DFT results

## monoclinic B3CNb2Zr4 (#5)
r²SCAN+SOC results
formation enthalpy: -0.50 eV/atom

## trigonal ordered Sr0.5Ca0.5ZnSn (#156)
r²SCAN results
remark: doubtful: it relaxed to a cell whose proportions differ from the given one's by over 8%
formation enthalpy: -0.59 eV/atom

## orthorhombic PbTi3 (#63)
HSE results
formation enthalpy: -0.09 eV/atom

## rhombohedral As4HgIn4S (#160)
GGA-PBEsol results
formation enthalpy: -0.21 eV/atom

## hexagonal HSeY (#194)
DFT-LDA results
formation enthalpy: -1.58 eV/atom

## tetragonal MnO6SeSr2 (#87)
vdW-DF2 results
remark: not the ground state
formation enthalpy: -2.19 eV/atom

## AuAg2Sn2Sb (R-3m)
rMS-RPBEl results
formation enthalpy: 0.16 eV/atom

## rhombohedral BaCu2Mg (#166)
MACE-MPA-0 (machine-learned potential) results
formation enthalpy: -0.07 eV/atom

## orthorhombic Ag2Cs2S4Ti (#21)
DFT-LDA results
formation enthalpy: -1.15 eV/atom

## W2V2Si3Ge (Pm)
WC results
remark: doubtful: it includes the strain energy of another functional's geometry
formation enthalpy: -0.15 eV/atom

## HfZrC (P3m1)
GGA-PBEsol results
formation enthalpy: -0.66 eV/atom

## cubic CdNiRhSc (#216)
DFT-LDA results
formation enthalpy: -0.48 eV/atom

## hexagonal Al6Ge2Pt (#189)
r²SCAN results
formation enthalpy: -0.24 eV/atom

## hexagonal ordered W0.6Mo0.4C (#187)
r²SCAN-L results
formation enthalpy: -0.21 eV/atom

## rhombohedral B5In2N6P (#160)
PET-MAD-S 1.6 (machine-learned potential) results
formation enthalpy: -0.15 eV/atom

## tetragonal InNiSn (#131)
GGA-PBEsol results
formation enthalpy: -0.08 eV/atom

## cubic CuPt7 (#225)
GGA-PBEsol results
formation enthalpy: -0.07 eV/atom

## cubic CoGeSn (#216)
r²SCAN results
formation enthalpy: 0.06 eV/atom

## NaCd2GaS4 (I-42m)
N12 results
remark: doubtful: it includes the strain energy of another functional's geometry
formation enthalpy: -0.73 eV/atom

## rhombohedral ordered In0.5Ga0.5As0.25P0.75 (#160)
r²SCAN results
formation enthalpy: -0.26 eV/atom

## MgSc2ZrO (P4/mmm)
MS2 results
formation enthalpy: -1.20 eV/atom

## monoclinic O2P4S2SeTe (#8)
rVV10 results
formation enthalpy: -0.40 eV/atom

## tetragonal ordered Mg0.8Hg0.2O (#87)
DFT-LDA results
remark: doubtful: it includes the strain energy of another functional's geometry
formation enthalpy: -2.43 eV/atom

## rhombohedral ordered Sn0.5Si3Ge2.5C (#160)
r²SCAN results
formation enthalpy: 0.26 eV/atom